DFT results

ωB97X-D3(BJ) run on gaseous Hdmamp, name: 1-dimethylamino-2-methyl-2-propanol finished: C-O bond length = 1.429 Å, O-H bond length = 0.970 Å
ωB97X-D3(BJ) run on gaseous acnac, name: the neutral radical of the 4-methylamino-3-penten-2-onato ligand finished: C-O bond length = 1.226 Å
ωB97X-D3(BJ) run on gaseous hfac, name: the neutral radical of the hexafluoroacetylacetonato ligand finished: C-O bond length = 1.212 Å, shortest C-C bond length = 1.459 Å, longest C-C bond length = 1.556 Å, C-H bond length = 1.094 Å, shortest C-F bond length = 1.331 Å, longest C-F bond length = 1.342 Å
ωB97X-D3(BJ) run on gaseous cyclopentanone finished: C-O bond length = 1.207 Å, shortest C-C bond length = 1.528 Å, longest C-C bond length = 1.533 Å, shortest C-H bond length = 1.100 Å, longest C-H bond length = 1.105 Å
ωB97X-D3(BJ) run on gaseous cyclohexanone⁺, doublet, cation of: cyclohexanone finished: C-O bond length = 1.190 Å, shortest C-C bond length = 1.529 Å, longest C-C bond length = 1.549 Å, shortest C-H bond length = 1.098 Å, longest C-H bond length = 1.105 Å